Computed values

Calculations on a silicon vacancy near the interface between SiO2 and Si0.75Ge0.25(110) strained to the Si lattice (2.9 Å deep in Si0.75Ge0.25 from interface 1, site coordinated by 2 Ge and 2 Si) with r2SCAN (remark: one site in one model; one charge is only metastable; includes a wider rearrangement of the stack; its rebonding leaves an atom further out short of a bond; not converged with the cell's size; the same calculation in HSE06 missed its lab check) yield an ε(+1/0) − E_VBM, Si0.75Ge0.25 of -0.35 eV.
Calculations on a Ge vacancy near the interface of HfO2/SiO2 on Si0.75Ge0.25(001) pseudomorphically strained to Si (7.3 Å into the Si0.75Ge0.25 from interface 4, the lower (001) face of Si0.75Ge0.25 against SiO2, site bonded to 1 Ge + 3 Si) with HISS (remark: one site in one model; one charge is only metastable; a nearby site is lower; a lower state of another sort isn't counted; not converged with the cell's size; the same calculation in HSE06 missed its lab check) yield an ε(+2/+1) − E_VBM, Si0.75Ge0.25 of -0.27 eV.
With r2SCAN, we obtain for B on Si's site with added H near the interface of pseudomorphic Si0.75Ge0.25 on Si(001) (distance from interface 1 into the Si0.75Ge0.25: 3.4 Å) (remark: one site in one model; a metastable level in HSE06; the passivant doesn't stay bonded at the defect; its rebonding leaves an atom further out short of a bond; the same calculation in HSE06 missed its lab check) an ε(-1/-2) − E_VBM, Si0.75Ge0.25 of 0.22 eV.